Simulation summary

Q: What does r²SCAN give for the 197Au Mössbauer spectrum of tetragonal AuPd₂Y (P4/mmm)?
A: The Au quadrupole splitting is -1.57 mm/s, the principal EFG component V_zz at the Au site is -14.8 ×10²¹ V/m² and the electric field gradient asymmetry η at the gold nucleus is 0.00.

Q: What does r²SCAN give for the 197Au Mössbauer spectrum of monoclinic BiAuK₄ (C2/c)?
A: The Au quadrupole splitting is -2.49 mm/s, the principal EFG component V_zz at the Au site is -23.4 ×10²¹ V/m² and the electric field gradient asymmetry η at the gold nucleus is 0.11.

Task: estimate the r²SCAN+rVV10 result for the 193Ir Mössbauer spectrum of monoclinic IrPd₅Te₁₂ (C2/m).
Answer: Ir quadrupole splitting 1.67 mm/s, principal EFG component V_zz at the Ir site 10.9 ×10²¹ V/m² and electric field gradient asymmetry η at the iridium nucleus 0.03

Task: estimate the r²SCAN result for the 193Ir Mössbauer spectrum of orthorhombic Al₃Ir₂NiTiZr₂ (Amm2).
Answer: Ir quadrupole splitting 6.52 mm/s, principal EFG component V_zz at the Ir site 42.0 ×10²¹ V/m² and electric field gradient asymmetry η at the iridium nucleus 0.20

Task: estimate the r²SCAN result for the 193Ir Mössbauer spectrum of tetragonal ZnAuIr (P4/nmm).
Answer: Ir quadrupole splitting 0.22 mm/s, principal EFG component V_zz at the Ir site 1.44 ×10²¹ V/m² and electric field gradient asymmetry η at the iridium nucleus 0.00

Task: estimate the r²SCAN result for the 193Ir Mössbauer spectrum of NbMnIr2 (P4/mmm).
Answer: Ir quadrupole splitting 1.66 mm/s, principal EFG component V_zz at the Ir site 10.8 ×10²¹ V/m² and electric field gradient asymmetry η at the iridium nucleus 0.05

Task: estimate the r²SCAN result for the 197Au Mössbauer spectrum of rhombohedral AlZnAu₆Ba₂ (R-3m).
Answer: Au quadrupole splitting -2.31 mm/s, principal EFG component V_zz at the Au site -21.4 ×10²¹ V/m² and electric field gradient asymmetry η at the gold nucleus 0.33

Q: What does r²SCAN give for the 193Ir Mössbauer spectrum of hexagonal Ga₃IrEu₂ (P6₃/mmc)?
A: The Ir quadrupole splitting is -0.76 mm/s, the principal EFG component V_zz at the Ir site is -4.85 ×10²¹ V/m² and the electric field gradient asymmetry η at the iridium nucleus is 0.34.

Task: estimate the r²SCAN+rVV10 result for the 197Au Mössbauer spectrum of rhombohedral Bi₃SnAu₃ (R-3).
Answer: Au quadrupole splitting 1.68 mm/s, principal EFG component V_zz at the Au site 13.9 ×10²¹ V/m² and electric field gradient asymmetry η at the gold nucleus 0.94

Q: What does r²SCAN give for the 197Au Mössbauer spectrum of Y3IrAu2 (P4/mmm)?
A: The Au quadrupole splitting is 0.04 mm/s, the principal EFG component V_zz at the Au site is 0.39 ×10²¹ V/m² and the electric field gradient asymmetry η at the gold nucleus is 0.00.

Q: What does r²SCAN give for the 197Au Mössbauer spectrum of orthorhombic AuPd₆Cr₂ (Fmmm)?
A: The Au quadrupole splitting is -0.94 mm/s, the principal EFG component V_zz at the Au site is -8.81 ×10²¹ V/m² and the electric field gradient asymmetry η at the gold nucleus is 0.11.

Q: What does r²SCAN+rVV10 give for the 193Ir Mössbauer spectrum of orthorhombic IrLaCa₂ (Cmcm)?
A: The Ir quadrupole splitting is -4.34 mm/s, the principal EFG component V_zz at the Ir site is -27.1 ×10²¹ V/m² and the electric field gradient asymmetry η at the iridium nucleus is 0.47.

Q: What does r²SCAN give for the 197Au Mössbauer spectrum of rhombohedral Au₂Pd₆BP (R-3)?
A: The Au quadrupole splitting is -0.62 mm/s, the principal EFG component V_zz at the Au site is -5.80 ×10²¹ V/m² and the electric field gradient asymmetry η at the gold nucleus is 0.00.

Q: What does r²SCAN give for the 193Ir Mössbauer spectrum of tetragonal ZnIrFe₂ (P4/mmm)?
A: The Ir quadrupole splitting is -2.73 mm/s, the principal EFG component V_zz at the Ir site is -17.7 ×10²¹ V/m² and the electric field gradient asymmetry η at the iridium nucleus is 0.00.

Q: What does r²SCAN give for the 197Au Mössbauer spectrum of ZrAu2 (P6/mmm)?
A: The Au quadrupole splitting is 2.63 mm/s, the principal EFG component V_zz at the Au site is 24.8 ×10²¹ V/m² and the electric field gradient asymmetry η at the gold nucleus is 0.00.

Q: What does r²SCAN give for the 197Au Mössbauer spectrum of Cu3AuZn3 (P-1)?
A: The Au quadrupole splitting is 0.36 mm/s, the principal EFG component V_zz at the Au site is 3.06 ×10²¹ V/m² and the electric field gradient asymmetry η at the gold nucleus is 0.85.